Calculated properties

r2SCAN predicts that the (100) surface of alpha-CdSO4 (space group Pmn21) has a surface energy of 0.48 J/m2.

r2SCAN gives a (101) slab of intermetallic Zr5Al3 (space group I4/mcm, #140) a surface energy of 1.79 J/m2.

r²SCAN+rVV10 gives a (310) slab of rubidium platinum antimonide Rb2PtSb (space group Cmcm, #63) a surface energy of 0.24 J/m2.

r2SCAN predicts that a (211) slab of magnesium indium sulfide (space group P4122, #91) has a surface energy of 0.57 J/m2.

PBEsol predicts that the (210) surface of AsHS2 (space group Pna21) has a surface energy of 0.11 J/m2.

r2SCAN gives the (110) surface of Al2S3 (space group I41/amd) a surface energy of 0.36 J/m2.

r2SCAN predicts that a (110) slab of manganese cobalt germanide MnCoGe4 (space group I4/m, #87) has a surface energy of 0.76 J/m2.

r2SCAN predicts that a (20-21) slab of intermetallic Ru3Os (space group P63/mmc, #194) has a surface energy of 3.31 J/m2.